Computed values

Q: What does rSCAN give for LiSrZnF<sub>6</sub> (#149) (+0.75% (0001) biaxial strain)?
A: The density of states within about 0.2 eV of the Fermi level is 1.049 states/eV per atom.

Q: What does SCAN give for Ir<sub>2</sub>PdZn<sub>3</sub> (#65)?
A: The density of states within about 0.2 eV of the Fermi level is 0.410 states/eV per atom.

Q: What does DFT-PBEsol give for PdAs<sub>2</sub> (#58)?
A: The density of states within about 0.2 eV of the Fermi level is 0.320 states/eV per atom, the shear modulus (Hill average) is 46.74 GPa, the Young's modulus (Hill average) is 124.5 GPa, the Drude plasma energy (mean over directions) is 3.570 eV, the resistivity times mean free path, ρλ (mean over directions) is 23.42 10⁻¹⁶ Ω m² and the Poisson's ratio (Hill average) is 0.332.

Task: estimate the DFT-r2SCAN result for Zr<sub>2</sub>TiC<sub>3</sub> (#71).
Answer: density of states within about 0.2 eV of the Fermi level 0.134 states/eV per atom, Drude plasma energy (mean over directions) 3.315 eV and resistivity times mean free path, ρλ (mean over directions) 29.72 10⁻¹⁶ Ω m²

Q: What does DFT (LDA) give for A15 W (remark: doubtful)?
A: The density of states within about 0.2 eV of the Fermi level is 0.313 states/eV per atom.

Q: What does PBEsol+SOC give for HfSTe (#12)?
A: The density of states within about 0.2 eV of the Fermi level is 0.152 states/eV per atom.

Q: What does HSEsol give for C15 ZrCr<sub>2</sub>?
A: The density of states within about 0.2 eV of the Fermi level is 0.452 states/eV per atom.

Task: estimate the AM05 result for SrLaPd2Sb2 (P-3m1).
Answer: density of states within about 0.2 eV of the Fermi level 0.390 states/eV per atom

Q: What does DFT (LDA) give for Hf<sub>2</sub>Au<sub>3</sub>Zn (#99)?
A: The density of states within about 0.2 eV of the Fermi level is 0.671 states/eV per atom.

Q: What does r2SCAN+rVV10+SOC give for In<sub>4</sub>AlAs<sub>2</sub>Bi<sub>3</sub> (#44)?
A: The density of states within about 0.2 eV of the Fermi level is 0.045 states/eV per atom.

Task: estimate the HSE12s result for La<sub>5</sub>Ag (#123) (+1% (110) biaxial strain).
Answer: density of states within about 0.2 eV of the Fermi level 1.444 states/eV per atom, energy relative to the unstrained cell 0.877 meV/atom and mean in-plane stress, positive in tension 0.387 GPa

Task: estimate the v2-sregTM result for BaIrNiAs<sub>2</sub> (#119).
Answer: density of states within about 0.2 eV of the Fermi level 0.919 states/eV per atom

Q: What does DFT-PBEsol give for La<sub>4</sub>Ga<sub>2</sub>Al (#166)?
A: The density of states within about 0.2 eV of the Fermi level is 1.010 states/eV per atom, the elastic constant C11 is 63.60 GPa, the elastic constant C12 is 50.26 GPa, the elastic constant C13 is 23.76 GPa, the elastic constant C33 is 86.29 GPa and the elastic constant C44 is 9.38 GPa.

Task: estimate the vdW-DF2 result for La<sub>2</sub>RhAuC (#123).
Answer: density of states within about 0.2 eV of the Fermi level 0.563 states/eV per atom

Task: estimate the mBEEF result for MoGaAs (#129) (using the TaGaAs cell parameters).
Answer: density of states within about 0.2 eV of the Fermi level 0.125 states/eV per atom

Q: What does DFT-r2SCAN give for InGa<sub>3</sub>BSb<sub>5</sub> (#160)?
A: The density of states within about 0.2 eV of the Fermi level is 0.047 states/eV per atom.

Task: estimate the PBEsol+D3 result for Ag<sub>2</sub>CuIn (#216).
Answer: density of states within about 0.2 eV of the Fermi level 0.272 states/eV per atom and mean Fermi velocity 13.03 10⁵ m/s

Q: What does AM05 give for SrLiZn (#129)?
A: The density of states within about 0.2 eV of the Fermi level is 0.820 states/eV per atom.

Q: What does TPSS give for Ru7Al (Fmm2)?
A: The density of states within about 0.2 eV of the Fermi level is 0.943 states/eV per atom.

Task: estimate the DFT (LDA) result for PtPd<sub>3</sub>Ge<sub>2</sub>Si<sub>2</sub> (#38).
Answer: density of states within about 0.2 eV of the Fermi level 0.226 states/eV per atom

Q: What does r2SCAN+SOC give for Mo<sub>2</sub>PdSi<sub>3</sub> (#38)?
A: The density of states within about 0.2 eV of the Fermi level is 0.700 states/eV per atom.

Task: estimate the vdW-DF2 result for Ti<sub>4</sub>C<sub>2</sub>SSe (#187).
Answer: density of states within about 0.2 eV of the Fermi level 0.355 states/eV per atom

Q: What does DFT-r2SCAN give for GeZr<sub>3</sub>C<sub>3</sub>Sn (#38)?
A: The density of states within about 0.2 eV of the Fermi level is 0.325 states/eV per atom.

Task: estimate the r2SCAN+rVV10 result for Si<sub>4</sub>CGe<sub>3</sub> (#156).
Answer: density of states within about 0.2 eV of the Fermi level 0.104 states/eV per atom